Relaxed structures from a DFT study of a Si vacancy near the interface of Si4O5N2 on Si(001)

They can include metastable forms and reference structures, such as a clean host or a free molecule. Learned potentials proposed many of the starting structures, and made any amorphous part.

A periodic cell (H6N22O54Si153), relaxed in HSE06:
235
Lattice="11.5491 0 0 0 11.5491 0 -0.5436 -0.5228 28.8671" pbc="T T T"
O 10.933 7.266 0.163
O 0.413 11.322 0.338
O 3.318 11.288 0.359
Si 10.322 11.391 0.54
Si 9.33 3.803 0.604
O 5.166 6.009 0.627
Si 4.959 11.228 0.647
Si 2.21 3.544 0.675
Si 4.593 7.52 0.688
Si 5.188 3.268 0.847
Si 9.499 7.424 1.012
Si 2.295 7.561 1.058
Si 1.863 11.323 1.154
Si 9.604 1.745 1.873
O 5.582 8.054 1.865
Si 9.587 9.548 1.999
Si 5.486 5.216 2.064
Si 1.824 5.499 2.063
Si 5.496 1.436 2.157
Si 1.868 1.802 2.257
Si 9.415 5.496 2.251
Si 5.557 9.642 2.314
Si 1.842 9.397 2.416
Si 7.6 1.679 3.293
Si 7.418 5.573 3.437
Si 7.642 9.621 3.416
Si 11.41 1.791 3.477
Si 3.675 5.537 3.543
Si 11.439 5.529 3.467
Si 11.371 9.417 3.559
Si 3.717 1.686 3.668
Si 3.716 9.536 3.771
Si 7.527 7.581 4.728
Si 7.514 3.615 4.751
Si 3.716 3.655 4.941
Si 11.396 3.661 4.883
Si 3.731 7.487 4.913
Si 11.405 7.471 4.863
Si -0.092 11.371 4.879
Si 7.612 11.441 4.857
Si 3.676 11.407 5.098
Si 5.659 3.639 6.233
Si 9.428 3.678 6.178
Si 5.675 7.535 6.218
Si 9.441 7.513 6.154
Si 9.524 11.426 6.211
Si 1.76 3.615 6.256
Si 1.79 7.494 6.254
Si 5.682 11.379 6.273
Si 1.777 11.288 6.407
Si 9.419 5.612 7.55
Si 9.542 9.468 7.511
Si 1.742 1.718 7.641
Si 5.639 1.739 7.614
Si 9.47 1.778 7.586
Si 1.735 5.567 7.59
Si 5.654 5.601 7.567
Si 5.685 9.434 7.628
Si 1.927 9.302 7.784
Si 3.691 1.679 8.933
Si 3.683 5.512 8.877
Si 11.345 5.611 8.935
Si -0.115 9.461 8.935
Si 7.643 9.508 8.9
Si 7.55 1.766 8.954
Si 11.374 1.76 8.975
Si 7.533 5.644 8.956
Si 3.954 9.227 9.264
Si -0.156 -0.173 10.329
Si 7.543 -0.146 10.325
Si 3.665 3.618 10.259
Si -0.191 3.685 10.301
Si 7.506 3.699 10.274
Si 7.48 7.62 10.258
Si 11.325 7.569 10.278
Si 3.705 11.328 10.33
Si 5.341 7.912 11.271
Si 1.751 3.655 11.635
Si 9.414 3.662 11.616
Si 5.568 3.759 11.609
Si 9.402 7.624 11.629
Si 1.78 -0.171 11.695
Si 5.59 -0.065 11.686
Si 9.464 -0.136 11.688
Si 1.633 7.547 11.699
Si 5.367 5.89 12.622
Si 9.409 5.639 12.832
Si 5.558 1.852 13.022
Si 1.696 5.587 12.959
Si 5.576 9.568 13.041
Si 1.733 1.762 13.059
Si 9.426 1.787 13.053
Si 1.785 9.466 13.075
Si 9.425 9.513 13.068
Si 7.365 5.886 13.902
Si 11.266 5.463 14.24
Si 3.657 5.73 14.251
Si -0.203 1.733 14.433
Si 3.66 1.849 14.426
Si 7.464 1.794 14.38
Si -0.181 9.44 14.394
Si 3.7 9.485 14.497
Si 7.515 9.655 14.478
Si 7.259 3.969 15.206
Si -0.153 7.386 15.515
Si 7.487 7.575 15.54
Si 3.587 3.861 15.7
Si -0.215 -0.207 15.802
Si 3.712 -0.075 15.79
Si 11.242 3.643 15.813
Si 3.715 7.503 15.843
Si 7.586 0.027 16.028
Si 9.013 3.923 16.681
Si 9.447 7.107 16.744
Si 5.585 4.493 16.77
Si 5.76 6.835 16.931
Si 1.667 6.905 16.901
Si 1.725 0.211 16.999
H 1.709 1.711 16.991
Si 1.674 4.404 17.033
Si 5.546 -0.012 17.29
N 9.259 5.461 17.396
Si 9.646 -0.002 17.467
O 8.236 2.79 17.666
O 1.373 7.865 18.208
O 5.344 10.148 18.199
O 6.008 3.977 18.306
N 5.607 1.38 18.39
N 9.719 7.669 18.381
O 9.432 10.267 18.44
O 10.195 1.149 18.536
Si 6.868 2.62 18.547
O 1.969 3.733 18.513
O 6.285 7.01 18.483
Si 9.674 6.046 18.927
Si 1.828 -0.024 19.335
O 11.109 5.499 19.443
Si 9.358 8.971 19.401
O 3.407 8.7 19.549
Si 4.412 9.976 19.541
N 3.541 -0.071 19.595
Si 1.801 8.401 19.664
Si 4.514 1.357 19.763
N 1.026 1.516 19.918
Si 7.125 7.092 19.871
Si 10.852 1.342 20.027
O 7.411 2.311 20.033
Si 1.903 3.068 19.997
N 7.781 8.694 20.015
N 1.178 10.016 20.028
N 8.474 5.958 20.117
N 3.458 2.55 20.553
O 1.347 7.134 20.658
O 10.365 9.053 20.724
O 7.543 -0.286 20.824
Si 0.43 5.739 20.795
O 5.393 9.74 20.804
O 10.612 0.011 20.901
O 10.147 2.508 20.91
O 1.305 4.329 20.932
H 6.124 6.857 20.915
Si 6.993 9.763 21.076
Si 7.037 1.215 21.192
Si -0.104 10.208 21.161
N 5.357 1.206 21.3
Si 9.012 5.675 21.721
N 10.748 5.903 22.021
H 2.9 0.536 22.066
Si 3.873 1.631 22.052
O 8.641 4.182 22.211
Si 9.243 2.69 22.267
O 7.962 1.702 22.42
O 8.088 6.712 22.553
O 7.283 9.274 22.606
O 0.54 10.364 22.654
Si 7.216 7.822 23.324
O 5.635 7.42 23.384
O 3.965 2.035 23.632
O 10.129 2.435 23.585
H 1.264 4.748 23.718
Si 10.957 6.171 23.717
O 10.8 7.749 24.089
Si 1.009 10.884 24.147
N 0.848 5.452 24.31
O 2.509 -0.053 24.355
H 7.077 4.382 24.353
O 9.638 5.546 24.445
O 3.237 8.074 24.355
O 0.04 0.54 24.602
Si 4.715 7.5 24.711
Si 3.593 1.037 24.905
N 7.826 7.752 24.926
Si 10.48 1.652 24.951
N 0.891 9.48 25.12
N 7.12 4.951 25.185
Si 8.386 6.095 25.318
O 4.911 0.251 25.427
O 4.621 6.019 25.401
Si 10.919 8.751 25.363
O 9.795 9.899 25.482
O 9.22 0.902 25.638
Si 2.2 8.486 25.551
N 5.378 8.609 25.847
O 11.019 2.754 25.992
Si 1.348 5.53 25.963
O 3.059 1.957 26.123
Si 7.059 8.825 26.055
N 7.276 10.546 26.055
Si 5.753 5.138 26.193
O 1.808 7.058 26.213
Si 8.906 11.002 26.287
O 2.483 4.458 26.396
Si 5.922 -0.095 26.667
O 10.914 7.9 26.732
O 2.957 9.35 26.674
N 5.114 3.671 26.825
N 8.886 6.164 26.939
Si 3.417 3.283 27.021
N 0.005 5.231 27.007
Si 4.45 9.084 27.198
O 6.468 1.286 27.315
Si -0.394 3.593 27.36
O 6.321 6.015 27.446
Si 10.476 6.498 27.427
O 7.462 8.369 27.566
N 5.094 10.525 27.898
O 9.232 10.996 27.88
Si 6.08 2.735 27.96
Si 7.651 6.788 27.957
O 0.716 2.83 28.238
O 9.879 3.563 28.318
O 4.378 7.882 28.257
O 7.436 3.382 28.553
H 1.234 7.263 28.566
N 3.194 2.974 28.736

A periodic cell (H6N22O54Si153, charge -1, net moment 1 μB), relaxed in HSE06:
235
Lattice="11.5491 0 0 0 11.5491 0 -0.5436 -0.5228 28.8671" pbc="T T T"
O 10.928 7.268 0.164
O 0.407 11.323 0.345
O 3.31 11.285 0.361
Si 9.327 3.801 0.613
O 5.159 6.008 0.631
Si 10.315 11.391 0.552
Si 2.207 3.543 0.681
Si 4.587 7.519 0.693
Si 4.951 11.227 0.657
Si 5.184 3.269 0.856
Si 9.496 7.424 1.021
Si 2.291 7.561 1.069
Si 1.858 11.322 1.163
Si 9.596 1.746 1.885
O 5.587 8.058 1.856
Si 9.58 9.547 2.013
Si 5.48 5.218 2.074
Si 1.821 5.497 2.073
Si 5.489 1.436 2.165
Si 1.864 1.802 2.266
Si 9.409 5.495 2.26
Si 5.552 9.641 2.324
Si 1.837 9.398 2.427
Si 7.59 1.685 3.31
Si 7.411 5.573 3.448
Si 7.633 9.618 3.432
Si 11.405 1.792 3.488
Si 11.434 5.527 3.478
Si 3.671 5.535 3.557
Si 11.366 9.414 3.572
Si 3.712 1.687 3.681
Si 3.712 9.53 3.782
Si 7.513 7.576 4.748
Si 7.493 3.622 4.776
Si 11.394 3.66 4.897
Si 3.725 7.485 4.932
Si 11.404 7.467 4.879
Si -0.092 11.369 4.89
Si 7.607 11.442 4.869
Si 3.71 3.654 4.957
Si 3.674 11.404 5.107
Si 9.419 3.679 6.184
Si 5.664 7.523 6.249
Si 9.435 7.508 6.163
Si 9.523 11.424 6.219
Si 1.755 3.621 6.273
Si 5.64 3.671 6.272
Si 1.785 7.476 6.278
Si 5.678 11.381 6.287
Si 1.777 11.276 6.422
Si 9.548 9.464 7.519
Si 1.742 1.713 7.643
Si 5.63 1.748 7.62
Si 9.468 1.777 7.593
Si 1.76 5.554 7.629
Si 5.566 5.618 7.644
Si 9.403 5.608 7.56
Si 5.679 9.435 7.643
Si 1.942 9.29 7.804
Si 3.686 1.698 8.945
Si 11.338 5.612 8.93
Si -0.109 9.438 8.943
Si 7.647 9.505 8.901
Si 7.545 1.771 8.957
Si 11.374 1.756 8.979
Si 7.506 5.652 8.954
Si 3.615 5.717 9.061
Si 3.969 9.204 9.304
Si 3.647 3.664 10.23
Si -0.147 -0.185 10.324
Si 7.546 -0.145 10.324
Si -0.188 3.684 10.3
Si 7.498 3.706 10.276
Si -0.179 7.551 10.302
Si 7.5 7.621 10.269
Si 3.709 11.331 10.321
Si 5.35 7.936 11.251
Si 1.833 7.486 11.513
Si 1.756 3.644 11.637
Si 9.414 3.662 11.61
Si 5.548 3.769 11.593
Si 9.431 7.62 11.618
Si 1.79 -0.198 11.695
Si 5.592 -0.062 11.683
Si 9.472 -0.142 11.682
Si 5.359 5.907 12.6
Si 9.409 5.639 12.829
Si 1.689 5.609 12.912
Si 1.732 1.743 13.049
Si 9.429 1.783 13.046
Si 5.556 1.861 13.009
Si 1.81 9.383 13
Si 5.599 9.569 13.036
Si 9.442 9.505 13.062
Si 7.359 5.888 13.884
Si 11.279 5.459 14.22
Si 3.644 5.729 14.225
Si -0.199 1.724 14.426
Si 3.661 1.844 14.416
Si 7.464 1.795 14.369
Si -0.142 9.423 14.355
Si 3.701 9.477 14.465
Si 7.532 9.657 14.472
Si 7.264 3.971 15.194
Si -0.146 7.381 15.499
Si 7.492 7.573 15.529
Si 3.589 3.862 15.682
Si -0.204 -0.228 15.781
Si 3.716 -0.088 15.771
Si 11.247 3.642 15.798
Si 3.719 7.501 15.821
Si 7.595 0.028 16.018
Si 9.019 3.922 16.668
Si 9.454 7.105 16.73
Si 5.587 4.492 16.756
Si 5.762 6.834 16.915
Si 1.675 6.903 16.884
Si 1.73 0.205 16.983
H 1.715 1.704 16.995
Si 1.679 4.402 17.019
Si 5.55 -0.017 17.274
Si 9.655 -0.006 17.449
N 9.264 5.46 17.389
O 8.242 2.793 17.663
O 1.38 7.857 18.201
O 5.348 10.149 18.197
O 6.007 3.974 18.297
N 5.609 1.376 18.383
N 9.722 7.668 18.374
O 9.438 10.27 18.438
O 10.203 1.144 18.526
Si 6.87 2.62 18.534
O 1.971 3.737 18.508
O 6.284 7.009 18.474
Si 9.675 6.046 18.917
Si 1.83 -0.025 19.319
O 11.106 5.497 19.444
Si 9.362 8.97 19.39
O 3.409 8.699 19.549
Si 4.415 9.975 19.534
N 3.542 -0.073 19.593
Si 1.803 8.398 19.653
Si 4.517 1.355 19.753
N 1.03 1.515 19.912
Si 7.126 7.092 19.858
Si 10.856 1.34 20.015
O 7.41 2.31 20.024
Si 1.905 3.068 19.986
N 7.785 8.694 20.008
N 1.18 10.014 20.02
N 8.475 5.959 20.111
N 3.459 2.549 20.548
O 1.348 7.133 20.655
O 10.365 9.054 20.72
O 7.545 -0.288 20.823
Si 0.432 5.739 20.79
O 5.394 9.739 20.799
O 10.617 0.013 20.897
O 10.15 2.504 20.905
O 1.307 4.328 20.929
H 6.13 6.86 20.908
Si 6.995 9.76 21.068
Si 7.037 1.215 21.181
Si -0.101 10.208 21.151
N 5.358 1.204 21.294
Si 9.012 5.676 21.713
Si 3.873 1.627 22.043
N 10.748 5.903 22.02
H 2.899 0.532 22.061
O 8.646 4.181 22.206
Si 9.245 2.687 22.259
O 7.961 1.703 22.411
O 8.087 6.705 22.555
O 7.282 9.27 22.6
O 0.54 10.365 22.649
Si 7.215 7.819 23.32
O 5.633 7.418 23.385
O 3.965 2.029 23.625
O 10.124 2.43 23.584
H 1.264 4.754 23.717
Si 10.953 6.171 23.715
O 10.794 7.75 24.088
Si 1.005 10.884 24.143
N 0.845 5.454 24.312
O 2.505 -0.052 24.354
H 7.076 4.383 24.354
O 9.637 5.546 24.448
O 3.236 8.07 24.355
O 0.036 0.538 24.602
Si 4.715 7.498 24.714
Si 3.591 1.037 24.902
N 7.823 7.752 24.924
Si 10.475 1.65 24.952
N 0.888 9.478 25.115
N 7.119 4.95 25.188
Si 8.385 6.095 25.32
O 4.906 0.248 25.428
O 4.621 6.017 25.401
Si 10.916 8.75 25.363
O 9.792 9.898 25.488
O 9.217 0.898 25.639
Si 2.198 8.484 25.55
N 5.375 8.608 25.849
O 11.01 2.754 25.994
Si 1.344 5.529 25.966
O 3.058 1.961 26.117
Si 7.055 8.824 26.057
N 7.271 10.545 26.059
Si 5.752 5.135 26.197
O 1.806 7.057 26.213
Si 8.902 11 26.295
O 2.481 4.459 26.396
Si 5.915 -0.097 26.673
O 10.915 7.897 26.73
O 2.954 9.351 26.67
N 5.112 3.669 26.827
N 8.884 6.166 26.94
Si 3.414 3.283 27.026
N 0.001 5.229 27.007
Si 4.445 9.082 27.203
O 6.459 1.284 27.318
Si -0.398 3.591 27.365
O 6.32 6.014 27.448
Si 10.473 6.497 27.43
O 7.459 8.367 27.566
N 5.088 10.521 27.902
O 9.228 10.995 27.886
Si 6.076 2.733 27.97
Si 7.65 6.787 27.964
O 0.717 2.83 28.237
O 9.878 3.564 28.325
O 4.365 7.872 28.251
O 7.438 3.378 28.55
H 1.233 7.261 28.575
N 3.191 2.973 28.737

A periodic cell (H6N22O54Si153, charge -2), relaxed in HSE06:
235
Lattice="11.5491 0 0 0 11.5491 0 -0.5436 -0.5228 28.8671" pbc="T T T"
O 10.917 7.258 0.165
O 0.402 11.298 0.336
O 3.302 11.263 0.355
Si 9.315 3.78 0.619
O 5.154 5.991 0.63
Si 10.31 11.372 0.554
Si 2.201 3.526 0.692
Si 4.579 7.501 0.695
Si 4.942 11.21 0.666
Si 5.176 3.253 0.864
Si 9.486 7.408 1.03
Si 2.284 7.539 1.079
Si 1.85 11.3 1.163
O 5.587 8.045 1.845
Si 9.582 1.716 1.886
Si 9.569 9.533 2.017
Si 5.47 5.202 2.079
Si 1.813 5.476 2.083
Si 5.477 1.418 2.169
Si 1.856 1.777 2.27
Si 9.396 5.474 2.262
Si 5.544 9.623 2.332
Si 1.829 9.38 2.432
Si 7.579 1.639 3.317
Si 7.624 9.598 3.441
Si 11.392 1.768 3.488
Si 7.4 5.549 3.457
Si 11.42 5.502 3.482
Si 3.664 5.514 3.566
Si 11.356 9.395 3.575
Si 3.701 1.655 3.692
Si 3.703 9.506 3.791
Si 7.503 3.579 4.762
Si 7.493 7.559 4.754
Si 11.396 3.633 4.901
Si 11.388 7.445 4.876
Si 3.713 7.463 4.945
Si 11.437 11.35 4.895
Si 7.558 11.403 4.902
Si 3.711 3.625 4.959
Si 3.659 11.373 5.127
Si 5.662 3.595 6.247
Si 9.423 3.667 6.188
Si 9.418 7.498 6.162
Si 9.494 11.414 6.218
Si 1.757 3.605 6.281
Si 1.76 7.461 6.276
Si 5.652 7.495 6.265
Si 1.752 11.246 6.43
Si 5.631 11.273 6.361
Si 9.473 9.46 7.518
Si 1.749 1.689 7.647
Si 5.615 1.687 7.626
Si 9.461 1.767 7.597
Si 1.815 5.539 7.628
Si 5.608 5.539 7.581
Si 9.43 5.603 7.566
Si 1.889 9.266 7.814
Si 5.517 9.323 7.776
Si -0.167 5.637 8.927
Si 7.521 5.634 8.941
Si 7.569 9.477 8.901
Si 11.375 9.458 8.912
Si 3.683 1.632 8.974
Si 7.535 1.749 8.96
Si 11.376 1.765 8.976
Si 3.723 5.761 9.005
Si 3.749 8.895 9.554
Si 3.679 3.675 10.172
Si -0.158 -0.174 10.32
Si 7.522 -0.168 10.325
Si -0.167 3.706 10.288
Si 7.512 3.696 10.268
Si -0.166 7.594 10.297
Si 7.526 7.597 10.28
Si 3.671 11.211 10.322
Si 5.41 7.902 11.303
Si 1.912 7.753 11.408
Si 1.799 3.729 11.597
Si 9.433 3.673 11.598
Si 5.556 3.761 11.578
Si 9.456 7.627 11.615
Si 1.776 -0.126 11.704
Si 5.561 -0.09 11.677
Si 9.459 -0.136 11.674
Si 5.412 5.888 12.617
Si 9.446 5.65 12.822
Si 1.782 5.763 12.785
Si 1.741 1.83 13.026
Si 5.558 1.849 12.987
Si 9.435 1.795 13.033
Si 1.774 9.486 13.043
Si 9.442 9.519 13.065
Si 5.619 9.563 13.056
Si 7.403 5.884 13.892
Si -0.182 5.529 14.146
Si 3.67 5.765 14.206
Si -0.186 1.769 14.407
Si 7.468 1.8 14.355
Si 3.667 1.874 14.401
Si -0.16 9.473 14.386
Si 3.703 9.511 14.465
Si 7.54 9.676 14.484
Si 7.28 3.972 15.192
Si -0.131 7.411 15.493
Si 7.51 7.586 15.525
Si 3.595 3.895 15.663
Si -0.207 -0.171 15.787
Si 3.723 -0.055 15.767
Si -0.271 3.702 15.751
Si 3.732 7.53 15.813
Si 7.606 0.044 16.021
Si 9.038 3.941 16.653
Si 5.599 4.51 16.742
Si 9.47 7.118 16.719
Si 1.691 6.923 16.875
Si 5.774 6.852 16.904
Si 1.738 0.239 16.98
H 1.729 1.738 17.011
Si 1.693 4.426 17.007
Si 5.558 0.006 17.266
N 9.273 5.475 17.386
Si 9.657 0.028 17.454
O 8.267 2.819 17.671
O 1.392 7.87 18.202
O 5.354 10.171 18.194
O 6.017 3.991 18.289
N 5.623 1.396 18.384
N 9.733 7.685 18.369
O 9.458 10.292 18.438
O 10.201 1.168 18.548
Si 6.886 2.641 18.527
O 1.975 3.759 18.505
O 6.29 7.026 18.47
Si 9.683 6.063 18.909
Si 1.837 -0.006 19.311
O 11.112 5.513 19.445
Si 9.373 8.988 19.381
Si 4.422 9.996 19.529
N 3.549 -0.053 19.593
O 3.417 8.718 19.554
Si 4.526 1.375 19.747
Si 1.811 8.415 19.65
Si 7.135 7.111 19.848
N 1.038 1.535 19.917
Si 10.866 1.357 20.026
O 7.419 2.326 20.023
Si 1.913 3.088 19.98
N 7.795 8.712 20.003
N 1.188 10.032 20.018
N 8.483 5.976 20.107
N 3.466 2.566 20.547
O 1.352 7.153 20.657
O 10.372 9.068 20.716
O 7.554 -0.274 20.83
Si 0.438 5.756 20.789
O 5.403 9.757 20.795
O 10.631 0.03 20.912
O 10.162 2.52 20.922
O 1.316 4.347 20.929
H 6.142 6.882 20.903
Si 7.003 9.773 21.065
Si -0.092 10.219 21.148
Si 7.043 1.23 21.177
N 5.365 1.22 21.291
Si 9.016 5.688 21.707
Si 3.877 1.636 22.038
N 10.752 5.911 22.02
H 2.903 0.542 22.055
O 8.648 4.194 22.205
Si 9.247 2.701 22.266
O 7.961 1.718 22.413
O 8.089 6.714 22.552
O 7.28 9.274 22.598
O 0.546 10.358 22.65
Si 7.212 7.823 23.318
O 5.63 7.419 23.383
O 3.967 2.027 23.625
O 10.117 2.44 23.596
H 1.259 4.748 23.716
Si 10.95 6.168 23.717
O 10.794 7.746 24.091
Si 1.002 10.88 24.143
H 7.07 4.38 24.349
N 0.838 5.444 24.314
O 2.499 -0.052 24.35
O 9.631 5.545 24.445
O 3.23 8.06 24.354
O 0.027 0.533 24.595
Si 4.711 7.49 24.713
Si 3.589 1.034 24.901
N 7.817 7.749 24.923
Si 10.469 1.646 24.956
N 0.884 9.475 25.118
N 7.114 4.944 25.184
Si 8.378 6.091 25.32
O 4.899 0.239 25.428
O 4.618 6.005 25.394
Si 10.912 8.745 25.367
O 9.787 9.892 25.485
O 9.21 0.889 25.638
Si 2.192 8.476 25.55
N 5.368 8.597 25.851
O 11.01 2.741 26.002
Si 1.336 5.518 25.971
O 3.051 1.957 26.114
Si 7.048 8.815 26.059
N 7.264 10.536 26.058
Si 5.746 5.124 26.197
O 1.798 7.049 26.21
Si 8.895 10.991 26.297
O 2.475 4.451 26.399
Si 5.905 -0.11 26.678
O 10.908 7.889 26.731
O 2.95 9.344 26.666
N 5.105 3.66 26.828
N 8.877 6.16 26.938
Si 3.407 3.274 27.033
N -0.008 5.22 27.009
Si 4.438 9.068 27.208
O 6.448 1.274 27.316
Si -0.404 3.58 27.375
O 6.314 6.007 27.443
Si 10.465 6.489 27.434
O 7.453 8.357 27.566
N 5.082 10.506 27.904
O 9.224 10.981 27.883
Si 6.066 2.722 27.976
Si 7.645 6.777 27.969
O 0.715 2.821 28.24
O 4.349 7.85 28.244
O 9.869 3.546 28.328
O 7.433 3.366 28.542
H 1.229 7.232 28.581
N 3.184 2.958 28.739

A periodic cell (H6N22O54Si153, charge -3, net moment 1 μB), relaxed in HSE06:
235
Lattice="11.5491 0 0 0 11.5491 0 -0.5436 -0.5228 28.8671" pbc="T T T"
O 10.922 7.272 0.158
O 0.412 11.319 0.323
O 3.309 11.284 0.347
Si 10.32 11.391 0.549
Si 9.316 3.801 0.599
O 5.159 6.01 0.623
Si 2.206 3.545 0.69
Si 4.583 7.519 0.693
Si 4.948 11.23 0.666
Si 5.185 3.273 0.86
Si 9.493 7.426 1.029
Si 2.289 7.56 1.079
Si 1.857 11.322 1.159
O 5.601 8.068 1.831
Si 9.587 1.752 1.856
Si 9.578 9.553 2.013
Si 5.478 5.222 2.076
Si 1.817 5.494 2.08
Si 5.488 1.44 2.164
Si 1.859 1.801 2.264
Si 9.402 5.487 2.252
Si 5.553 9.643 2.329
Si 1.834 9.403 2.431
Si 7.6 1.676 3.296
Si 7.634 9.62 3.438
Si 11.382 1.81 3.463
Si 11.423 5.527 3.478
Si 7.411 5.569 3.453
Si 3.67 5.534 3.561
Si 11.361 9.421 3.574
Si 3.707 1.683 3.684
Si 3.711 9.527 3.786
Si 7.51 3.603 4.763
Si 7.507 7.576 4.753
Si 11.404 3.661 4.901
Si 3.721 7.482 4.94
Si 11.398 7.467 4.877
Si 7.587 11.443 4.877
Si 11.426 11.401 4.861
Si 3.718 3.649 4.961
Si 3.662 11.402 5.114
Si 9.43 3.683 6.192
Si 9.431 7.511 6.17
Si 9.507 11.421 6.221
Si 1.766 3.647 6.29
Si 5.668 3.638 6.252
Si 1.771 7.492 6.275
Si 5.662 7.515 6.255
Si 5.663 11.341 6.31
Si 1.724 11.3 6.377
Si 9.506 9.463 7.539
Si 1.752 1.718 7.636
Si 5.621 1.724 7.622
Si 9.468 1.776 7.598
Si 5.598 5.573 7.604
Si 9.436 5.614 7.578
Si 1.833 5.579 7.652
Si 1.907 9.35 7.742
Si 5.58 9.405 7.685
Si -0.157 5.645 8.941
Si -0.124 9.44 8.925
Si 7.583 9.471 8.906
Si 3.685 1.673 8.972
Si -0.164 1.763 8.977
Si 7.54 1.755 8.96
Si 7.522 5.649 8.95
Si 3.727 5.814 9.064
Si 3.821 9.033 9.323
Si 3.674 3.697 10.176
Si -0.146 -0.185 10.317
Si 7.527 -0.171 10.322
Si -0.162 3.7 10.293
Si 7.509 3.699 10.272
Si -0.116 7.58 10.337
Si 7.48 7.6 10.306
Si 3.687 11.243 10.276
Si 5.304 7.854 11.276
Si 1.97 7.606 11.471
Si 1.796 3.698 11.617
Si 5.553 3.746 11.587
Si 9.433 3.664 11.6
Si 9.455 7.617 11.593
Si 1.795 -0.187 11.691
Si 9.466 -0.152 11.671
Si 5.562 -0.124 11.668
Si 5.412 5.87 12.632
Si 9.441 5.642 12.822
Si 1.723 5.696 12.862
Si 1.746 1.776 13.018
Si 5.56 1.818 12.982
Si 9.437 1.778 13.032
Si 1.781 9.409 13.026
Si 5.61 9.508 13.032
Si 9.439 9.497 13.06
Si 7.398 5.852 13.897
Si -0.223 5.469 14.193
Si 3.66 5.723 14.217
Si -0.185 1.736 14.408
Si 3.668 1.843 14.401
Si 7.468 1.774 14.355
Si -0.153 9.448 14.372
Si 3.703 9.481 14.457
Si 7.527 9.652 14.472
Si 7.286 3.942 15.201
Si -0.136 7.387 15.49
Si 7.508 7.564 15.522
Si 3.597 3.859 15.674
Si -0.213 -0.205 15.787
Si 3.723 -0.087 15.766
Si -0.287 3.652 15.781
Si 3.73 7.502 15.81
Si 7.608 0.015 16.019
Si 9.038 3.909 16.67
Si 5.598 4.484 16.747
Si 9.467 7.1 16.717
Si 5.77 6.828 16.9
Si 1.688 6.9 16.87
Si 1.735 0.216 16.974
H 1.727 1.714 17.019
Si 1.69 4.4 17.006
Si 5.559 -0.014 17.264
N 9.271 5.455 17.39
Si 9.655 0.011 17.451
O 8.263 2.799 17.698
O 1.392 7.845 18.206
O 5.353 10.155 18.204
O 6.01 3.975 18.303
N 5.623 1.374 18.395
N 9.73 7.667 18.374
O 9.461 10.28 18.45
Si 6.878 2.626 18.54
O 1.973 3.748 18.515
O 6.287 7.007 18.472
O 10.2 1.151 18.552
Si 9.68 6.045 18.909
Si 1.833 -0.021 19.305
Si 9.373 8.972 19.381
O 11.107 5.494 19.451
Si 4.418 9.981 19.534
N 3.543 -0.07 19.605
Si 1.807 8.398 19.649
O 3.414 8.703 19.565
Si 4.524 1.355 19.752
Si 7.133 7.098 19.844
N 1.035 1.52 19.923
Si 10.863 1.343 20.026
O 7.404 2.324 20.043
Si 1.909 3.073 19.983
N 7.793 8.699 20.004
N 1.183 10.015 20.016
N 8.48 5.964 20.11
N 3.464 2.552 20.551
O 1.349 7.137 20.663
O 10.368 9.055 20.724
O 7.55 -0.282 20.83
Si 0.435 5.741 20.789
O 5.4 9.743 20.801
O 10.628 0.019 20.919
O 10.156 2.507 20.921
O 1.313 4.332 20.939
H 6.145 6.872 20.905
Si 7.002 9.763 21.06
Si -0.094 10.207 21.146
Si 7.035 1.219 21.186
N 5.358 1.2 21.303
Si 9.013 5.678 21.707
Si 3.87 1.627 22.039
N 10.748 5.902 22.021
H 2.894 0.536 22.065
O 8.643 4.186 22.209
Si 9.242 2.692 22.263
O 7.959 1.705 22.421
O 8.089 6.704 22.558
O 7.287 9.271 22.596
O 0.55 10.355 22.648
Si 7.215 7.822 23.315
O 5.631 7.424 23.38
O 3.961 2.033 23.624
O 10.119 2.44 23.591
H 1.278 4.776 23.703
Si 10.95 6.172 23.713
O 10.793 7.753 24.08
Si 1.005 10.883 24.138
H 7.074 4.389 24.345
N 0.842 5.456 24.309
O 3.233 8.071 24.349
O 2.502 -0.05 24.355
O 9.636 5.551 24.451
O 0.032 0.539 24.59
Si 4.714 7.502 24.711
Si 3.589 1.041 24.902
N 7.818 7.755 24.92
Si 10.476 1.652 24.953
N 0.885 9.48 25.114
N 7.115 4.954 25.179
Si 8.38 6.099 25.32
O 4.903 0.249 25.424
O 4.619 6.018 25.39
Si 10.913 8.751 25.357
Si 2.196 8.487 25.548
O 9.789 9.9 25.472
O 9.217 0.897 25.635
N 5.37 8.611 25.845
O 11.02 2.75 25.993
Si 1.341 5.53 25.965
O 3.053 1.964 26.115
Si 7.05 8.825 26.054
N 7.268 10.547 26.051
Si 5.748 5.136 26.193
O 1.806 7.059 26.207
Si 8.9 10.998 26.291
O 2.479 4.46 26.387
Si 5.91 -0.098 26.674
O 10.909 7.896 26.72
O 2.954 9.36 26.658
N 5.106 3.671 26.817
N 8.879 6.17 26.936
Si 3.409 3.286 27.03
N -0.004 5.232 26.998
Si 4.441 9.083 27.205
O 6.453 1.289 27.307
Si -0.396 3.592 27.366
O 6.318 6.023 27.434
Si 10.468 6.499 27.43
O 7.456 8.369 27.56
N 5.087 10.52 27.899
O 9.234 10.984 27.873
Si 6.07 2.738 27.968
Si 7.648 6.789 27.969
O 0.725 2.838 28.23
O 4.348 7.861 28.234
O 9.873 3.567 28.308
O 7.439 3.395 28.509
H 1.237 7.252 28.579
N 3.191 2.977 28.734
